Crystal & Case & Theory & Result \\
\hline
the third intermediate in the aqueous cleavage of the Si-N bond of Si(NH2)(OH)2-N(SiH3)2 (a cluster model of silicon nitride) by water (helped by H3PO4) & 3 further explicit waters, etchant at 1 mol/L, associative path; at this point: adduct & B3LYP-D4/C-PCM & Si-N distance (bond to the leaving group) 2.016 Å \\
fourth intermediate in the aqueous cleavage of the Si-N bond of Si(NH2)2(OH)-NHSiH3 (a cluster model of silicon nitride) by acid hydrolysis with H3O⁺ & 3 further explicit waters, etchant at 1 mol/L, associative path; at this point: adduct & B3LYP-D4/C-PCM & Si-N distance (bond to the leaving group) 1.987 Å \\
fourth transition state in the aqueous cleavage of the Si-N bond of Si(OH)3-NH2 (a cluster model of silicon nitride) by OH⁻ & 1 further explicit water, etchant at 1 mol/L, associative path; at this point: Si-N breaks & B3LYP-D4/C-PCM & Si-N distance (bond to the leaving group) 2.430 Å; magnitude of the imaginary frequency 168 cm-1 \\
second transition state in the aqueous cleavage of the Si-N bond of Si(NH2)-NH at a corner of the cage Si4(NH)6, whose other corners bear H (a cluster model of silicon nitride) by OH⁻ & 3 further explicit waters, etchant at 1 mol/L, associative path; at this point: Si-N breaks and H transfer & B3LYP-D4/C-PCM & Si-N distance (bond to the leaving group) 2.011 Å; magnitude of the imaginary frequency 1098 cm-1 \\
the fourth transition state in the aqueous cleavage of the Si-N bond of Si(OH)3-NHSiH3 (a cluster model of silicon nitride) by NH3 & 3 further explicit waters, etchant at 1 mol/L, associative path; at this point: Si-N breaks & B3LYP-D4/C-PCM & Si-N distance (bond to the leaving group) 2.502 Å; magnitude of the imaginary frequency 99 cm-1 \\
TS3 of the aqueous Si(NHSiH$_3$)$_2$(OH)-NHSiH$_3$ + NH$_2$O⁻ reaction (Si–N cleavage, cluster model of SiN_x) & 3 further explicit waters, etchant at 1 mol/L, associative path; at this point: Si-N breaks & B3LYP-D4/C-PCM & Si-N distance (bond to the leaving group) 2.297 Å; magnitude of the imaginary frequency 78 cm-1 \\
transition state of the gas-phase silylation Ru(Me-amd)2(CO)2 + Si2H6 → Ru(Me-amd)(SiH3)(CO)2 + SiH3N(C(CH3)(NCH3))(CH3) & singlet path; Me-amd: N,N'-dimethylacetamidinate & ωB97X-D3(BJ) & Si-N distance (forming bond) 2.14 Å; Si-N Mayer bond order (forming bond) 0.35 \\
the second transition state in the aqueous cleavage of the Si-N bond of Si(NHSiH3)3-NH2 (a cluster model of silicon nitride) by H2PO4⁻ & 3 further explicit waters, etchant at 1 mol/L, associative path; at this point: Si-N breaks & B3LYP-D4/C-PCM & Si-N distance (bond to the leaving group) 2.677 Å; magnitude of the imaginary frequency 70 cm-1 \\
first intermediate in the aqueous cleavage of the Si-N bond of Si(OSiH3)(NH2)2-NHSiH3 (a cluster model of silicon oxynitride) by H3PO4 & 3 further explicit waters, etchant at 1 mol/L, associative path; at this point: adduct & B3LYP-D4/C-PCM & Si-N distance (bond to the leaving group) 1.729 Å \\
gas-phase reaction Si(CH3)3(NHSi(CH3)3) + Si(OH)3(Si(OH)3) → Si(CH3)3(Si(OH)3) + Si(CH3)3(NHSi(OH)3) & second reactant: a molecular model of an oxygen vacancy, which is an Si-Si bond; surface modeled: silica & ωB97X-D3(BJ) & Si-N distance (reacting bond in the first reactant) 1.73 Å; Si-N Mayer bond order (reacting bond in the first reactant) 1.08; Hirshfeld charge on the Si at the reaction site in the first reactant 0.42 e; Si-Si distance (reacting bond in the second reactant) 2.32 Å; Si-Si Mayer bond order (reacting bond in the second reactant) 0.88; Hirshfeld charge on the Si at the reaction site in the second reactant 0.42 e \\
third intermediate in the aqueous cleavage of the Si-N bond of Si(NH2)3-N(CH3)SiH3 (a cluster model of SiCN) by water & 3 further explicit waters, in pure water, associative path; at this point: adduct & B3LYP-D4/C-PCM & Si-N distance (bond to the leaving group) 1.973 Å; Si-O distance (new bond) 1.799 Å; angle between the new bond and the bond to the leaving group 86 degrees \\
first transition state in the aqueous cleavage of the Si-N bond of Si(OH)3-NHSiF3 (a cluster model of silicon nitride) by water & 3 further explicit waters, in pure water, associative path; at this point: Si-O forms and 2 H transfers & B3LYP-D4/C-PCM & Si-N distance (bond to the leaving group) 1.832 Å; magnitude of the imaginary frequency 654 cm-1; Si-O distance (forming bond) 1.803 Å; angle between the forming bond and the bond to the leaving group 173 degrees \\